Zr5TiN6 [C2/m]
functional: r²SCAN
r2SCAN plasma frequency: 7.67 eV
300 K resistivity of 8-nm-wide square nanowires calculated with the r²SCAN functional: 29.2 μΩ·cm
phonon contribution to the resistivity at 77 K (Ziman formula, r2SCAN meta-GGA): 2.08 μΩ·cm
r2SCAN Drude scattering time τ at room temperature: 4.2 fs
phonon-limited temperature coefficient of resistivity α (r2SCAN, 300 K): 0.413 % per K
r2SCAN electrical resistivity anisotropy ratio (max/min): 1.09

Pd7Se4 [P21212]
functional: r²SCAN
r2SCAN plasma frequency: 2.31 eV
300 K resistivity of 8-nm-wide square nanowires calculated with the r²SCAN functional: 90.6 μΩ·cm
phonon contribution to the resistivity at 77 K (Ziman formula, r2SCAN meta-GGA): 17.71 μΩ·cm
r2SCAN Drude scattering time τ at room temperature: 9.9 fs
phonon-limited temperature coefficient of resistivity α (r2SCAN, 300 K): 0.350 % per K
resistivity anisotropy ρ_max/ρ_min: 1.61

Er6LiS8 [Fm-3m]
functional: r²SCAN
r2SCAN plasma frequency: 4.36 eV
300 K resistivity of 8-nm-wide square nanowires calculated with the r²SCAN functional: 36.4 μΩ·cm
ρ_ph(77 K) from Ziman's resistivity formula: 3.52 μΩ·cm
r2SCAN Drude scattering time τ at room temperature: 11.7 fs
phonon-limited temperature coefficient of resistivity α (r2SCAN, 300 K): 0.366 % per K
r2SCAN electrical resistivity anisotropy ratio (max/min): 1.00

SnPd2Ca2 [C2/c]
functional: r²SCAN
r2SCAN plasma frequency: 3.46 eV
300 K resistivity of 8-nm-wide square nanowires calculated with the r²SCAN functional: 42.5 μΩ·cm
phonon contribution to the resistivity at 77 K (Ziman formula, r2SCAN meta-GGA): 8.12 μΩ·cm
r2SCAN Drude scattering time τ at room temperature: 9.7 fs
phonon-limited temperature coefficient of resistivity α (r2SCAN, 300 K): 0.349 % per K
resistivity anisotropy ρ_max/ρ_min: 3.02

Bi2RhLi [P-3m1]
functional: the bands' velocities (r2SCAN, with PBEsol's spin-orbit correction)
r2SCAN plasma frequency: 4.89 eV

Ti4HfN4 [I4/m]
functional: r²SCAN
r2SCAN plasma frequency: 4.16 eV
300 K resistivity of 8-nm-wide square nanowires calculated with the r²SCAN functional: 49.6 μΩ·cm
phonon contribution to the resistivity at 77 K (Ziman formula, r2SCAN meta-GGA): 3.23 μΩ·cm
r2SCAN Drude scattering time τ at room temperature: 6.9 fs
phonon-limited temperature coefficient of resistivity α (r2SCAN, 300 K): 0.449 % per K
r2SCAN electrical resistivity anisotropy ratio (max/min): 1.15

Zr6O2N [Pnnm]
functional: r²SCAN
r2SCAN plasma frequency: 2.56 eV
300 K resistivity of 8-nm-wide square nanowires calculated with the r²SCAN functional: 58.1 μΩ·cm
ρ_ph(77 K) from Ziman's resistivity formula: 7.68 μΩ·cm
r2SCAN Drude scattering time τ at room temperature: 11.0 fs
phonon-limited temperature coefficient of resistivity α (r2SCAN, 300 K): 0.394 % per K
r2SCAN electrical resistivity anisotropy ratio (max/min): 2.18

Ti4ZnN3 [P63/mmc]
functional: r²SCAN
r2SCAN plasma frequency: 3.12 eV
300 K resistivity of 8-nm-wide square nanowires calculated with the r²SCAN functional: 74.9 μΩ·cm
phonon contribution to the resistivity at 77 K (Ziman formula, r2SCAN meta-GGA): 10.07 μΩ·cm
r2SCAN Drude scattering time τ at room temperature: 7.5 fs
phonon-limited temperature coefficient of resistivity α (r2SCAN, 300 K): 0.391 % per K
r2SCAN electrical resistivity anisotropy ratio (max/min): 1.45

In2IrBa [Cmcm]
functional: the bands' velocities (r2SCAN, with PBEsol's spin-orbit correction)
r2SCAN plasma frequency: 3.25 eV

Ta3SiC2 [P63/mmc]
functional: the bands' velocities (r2SCAN, with PBEsol's spin-orbit correction)
r2SCAN plasma frequency: 4.61 eV

NbTaN [P4/nmm]
functional: r²SCAN
r2SCAN plasma frequency: 5.44 eV
300 K resistivity of 8-nm-wide square nanowires calculated with the r²SCAN functional: 25.6 μΩ·cm
phonon contribution to the resistivity at 77 K (Ziman formula, r2SCAN meta-GGA): 3.17 μΩ·cm
r2SCAN Drude scattering time τ at room temperature: 7.2 fs
phonon-limited temperature coefficient of resistivity α (r2SCAN, 300 K): 0.384 % per K
r2SCAN electrical resistivity anisotropy ratio (max/min): 5.33

ZrSc4N4 [I4/m]
functional: r²SCAN
r2SCAN plasma frequency: 3.33 eV
300 K resistivity of 8-nm-wide square nanowires calculated with the r²SCAN functional: 47.7 μΩ·cm
phonon contribution to the resistivity at 77 K (Ziman formula, r2SCAN meta-GGA): 1.32 μΩ·cm
r2SCAN Drude scattering time τ at room temperature: 16.3 fs
phonon-limited temperature coefficient of resistivity α (r2SCAN, 300 K): 0.485 % per K
r2SCAN electrical resistivity anisotropy ratio (max/min): 1.65

Zr8C3N4 [C2/m]
functional: r²SCAN
r2SCAN plasma frequency: 3.64 eV
300 K resistivity of 8-nm-wide square nanowires calculated with the r²SCAN functional: 39.3 μΩ·cm
phonon contribution to the resistivity at 77 K (Ziman formula, r2SCAN meta-GGA): 1.62 μΩ·cm
r2SCAN Drude scattering time τ at room temperature: 15.8 fs
phonon-limited temperature coefficient of resistivity α (r2SCAN, 300 K): 0.468 % per K
r2SCAN electrical resistivity anisotropy ratio (max/min): 1.28

PtGe2 [Pnnm]
functional: the bands' velocities (r2SCAN, with PBEsol's spin-orbit correction)
r2SCAN plasma frequency: 3.95 eV

YCu4Zn [P-6m2]
functional: r²SCAN
r2SCAN plasma frequency: 5.95 eV
300 K resistivity of 8-nm-wide square nanowires calculated with the r²SCAN functional: 18.1 μΩ·cm
phonon contribution to the resistivity at 77 K (Ziman formula, r2SCAN meta-GGA): 3.17 μΩ·cm
r2SCAN Drude scattering time τ at room temperature: 8.3 fs
phonon-limited temperature coefficient of resistivity α (r2SCAN, 300 K): 0.350 % per K
r2SCAN electrical resistivity anisotropy ratio (max/min): 1.65

Ti2HfC3 [P-3m1], spin-orbit: if heavy
functional: the bands' velocities (r2SCAN, with PBEsol's spin-orbit correction)
r2SCAN plasma frequency: 3.68 eV

Pd5Hf [Cmmm]
functional: r²SCAN
r2SCAN plasma frequency: 4.29 eV
300 K resistivity of 8-nm-wide square nanowires calculated with the r²SCAN functional: 27.7 μΩ·cm
ρ_ph(77 K) from Ziman's resistivity formula: 1.08 μΩ·cm
r2SCAN Drude scattering time τ at room temperature: 41.5 fs
phonon-limited temperature coefficient of resistivity α (r2SCAN, 300 K): 0.356 % per K
r2SCAN electrical resistivity anisotropy ratio (max/min): 1.48

alpha-ThC2 [C2/c]
functional: r²SCAN
r2SCAN plasma frequency: 5.84 eV
300 K resistivity of 8-nm-wide square nanowires calculated with the r²SCAN functional: 21.3 μΩ·cm
phonon contribution to the resistivity at 77 K (Ziman formula, r2SCAN meta-GGA): 1.53 μΩ·cm
r2SCAN Drude scattering time τ at room temperature: 13.1 fs
temperature coefficient of the phonon-limited resistivity at room temperature: 0.406 % per K
r2SCAN electrical resistivity anisotropy ratio (max/min): 3.49

Cu8Pd [I4/mmm]
functional: r²SCAN
r2SCAN plasma frequency: 7.03 eV
300 K resistivity of 8-nm-wide square nanowires calculated with the r²SCAN functional: 9.8 μΩ·cm
phonon contribution to the resistivity at 77 K (Ziman formula, r2SCAN meta-GGA): 0.35 μΩ·cm
r2SCAN Drude scattering time τ at room temperature: 40.7 fs
phonon-limited temperature coefficient of resistivity α (r2SCAN, 300 K): 0.365 % per K
resistivity anisotropy ρ_max/ρ_min: 1.22

Hf5Ga2C3 [R-3m]
functional: r²SCAN
r2SCAN plasma frequency: 3.98 eV
300 K resistivity of 8-nm-wide square nanowires calculated with the r²SCAN functional: 26.6 μΩ·cm
ρ_ph(77 K) from Ziman's resistivity formula: 3.76 μΩ·cm
r2SCAN Drude scattering time τ at room temperature: 14.6 fs
phonon-limited temperature coefficient of resistivity α (r2SCAN, 300 K): 0.373 % per K
r2SCAN electrical resistivity anisotropy ratio (max/min): 6.17

Sc6BiSe5 [C2/m]
functional: r²SCAN
r2SCAN plasma frequency: 3.42 eV
300 K resistivity of 8-nm-wide square nanowires calculated with the r²SCAN functional: 86.9 μΩ·cm
phonon contribution to the resistivity at 77 K (Ziman formula, r2SCAN meta-GGA): 13.79 μΩ·cm
r2SCAN Drude scattering time τ at room temperature: 5.5 fs
phonon-limited temperature coefficient of resistivity α (r2SCAN, 300 K): 0.353 % per K
resistivity anisotropy ρ_max/ρ_min: 1.54

AgPtCa2 [P21/m]
functional: r²SCAN
r2SCAN plasma frequency: 3.98 eV
300 K resistivity of 8-nm-wide square nanowires calculated with the r²SCAN functional: 23.4 μΩ·cm
phonon contribution to the resistivity at 77 K (Ziman formula, r2SCAN meta-GGA): 2.16 μΩ·cm
r2SCAN Drude scattering time τ at room temperature: 28.2 fs
temperature coefficient of the phonon-limited resistivity at room temperature: 0.348 % per K
r2SCAN electrical resistivity anisotropy ratio (max/min): 1.98

Y3As2Te [P-3m1]
functional: the bands' velocities (r2SCAN, with PBEsol's spin-orbit correction)
r2SCAN plasma frequency: 3.41 eV

Sr2Ag5Cd5 [Pmmm]
functional: r²SCAN
r2SCAN plasma frequency: 6.14 eV
300 K resistivity of 8-nm-wide square nanowires calculated with the r²SCAN functional: 17.5 μΩ·cm
phonon contribution to the resistivity at 77 K (Ziman formula, r2SCAN meta-GGA): 2.80 μΩ·cm
electron momentum relaxation time at room temperature (Drude model): 10.3 fs
phonon-limited temperature coefficient of resistivity α (r2SCAN, 300 K): 0.341 % per K
r2SCAN electrical resistivity anisotropy ratio (max/min): 1.69

Al4PtLa [Cmcm]
functional: r²SCAN
r2SCAN plasma frequency: 4.24 eV
300 K resistivity of 8-nm-wide square nanowires calculated with the r²SCAN functional: 34.0 μΩ·cm
phonon contribution to the resistivity at 77 K (Ziman formula, r2SCAN meta-GGA): 3.88 μΩ·cm
r2SCAN Drude scattering time τ at room temperature: 10.6 fs
temperature coefficient of the phonon-limited resistivity at room temperature: 0.368 % per K
r2SCAN electrical resistivity anisotropy ratio (max/min): 2.64

HfTi2P [Cmcm]
functional: r²SCAN
r2SCAN plasma frequency: 2.82 eV
300 K resistivity of 8-nm-wide square nanowires calculated with the r²SCAN functional: 39.0 μΩ·cm
phonon contribution to the resistivity at 77 K (Ziman formula, r2SCAN meta-GGA): 4.83 μΩ·cm
r2SCAN Drude scattering time τ at room temperature: 15.0 fs
phonon-limited temperature coefficient of resistivity α (r2SCAN, 300 K): 0.387 % per K
r2SCAN electrical resistivity anisotropy ratio (max/min): 2.41

Pd3Bi2S2 [I213]
functional: the bands' velocities (r2SCAN, with PBEsol's spin-orbit correction)
r2SCAN plasma frequency: 2.73 eV

Zr5ScN6 [C2/m]
functional: r²SCAN
r2SCAN plasma frequency: 6.59 eV
300 K resistivity of 8-nm-wide square nanowires calculated with the r²SCAN functional: 31.0 μΩ·cm
phonon contribution to the resistivity at 77 K (Ziman formula, r2SCAN meta-GGA): 1.48 μΩ·cm
r2SCAN Drude scattering time τ at room temperature: 6.2 fs
phonon-limited temperature coefficient of resistivity α (r2SCAN, 300 K): 0.439 % per K
r2SCAN electrical resistivity anisotropy ratio (max/min): 1.31

Ni3Sc2P4 [P-4m2]
functional: r²SCAN
r2SCAN plasma frequency: 3.59 eV
300 K resistivity of 8-nm-wide square nanowires calculated with the r²SCAN functional: 47.3 μΩ·cm
phonon contribution to the resistivity at 77 K (Ziman formula, r2SCAN meta-GGA): 3.35 μΩ·cm
r2SCAN Drude scattering time τ at room temperature: 12.7 fs
temperature coefficient of the phonon-limited resistivity at room temperature: 0.388 % per K
r2SCAN electrical resistivity anisotropy ratio (max/min): 1.20

YMgAg [P-62m]
functional: r²SCAN
r2SCAN plasma frequency: 3.85 eV
300 K resistivity of 8-nm-wide square nanowires calculated with the r²SCAN functional: 28.0 μΩ·cm
phonon contribution to the resistivity at 77 K (Ziman formula, r2SCAN meta-GGA): 6.59 μΩ·cm
r2SCAN Drude scattering time τ at room temperature: 9.7 fs
phonon-limited temperature coefficient of resistivity α (r2SCAN, 300 K): 0.350 % per K
resistivity anisotropy ρ_max/ρ_min: 1.97

PtZr6Sb2 [P-62m]
functional: the bands' velocities (r2SCAN, with PBEsol's spin-orbit correction)
r2SCAN plasma frequency: 3.19 eV

Hf2CBi [P63/mmc]
functional: r²SCAN
r2SCAN plasma frequency: 5.71 eV
300 K resistivity of 8-nm-wide square nanowires calculated with the r²SCAN functional: 23.4 μΩ·cm
ρ_ph(77 K) from Ziman's resistivity formula: 3.56 μΩ·cm
r2SCAN Drude scattering time τ at room temperature: 8.1 fs
phonon-limited temperature coefficient of resistivity α (r2SCAN, 300 K): 0.363 % per K
r2SCAN electrical resistivity anisotropy ratio (max/min): 2.96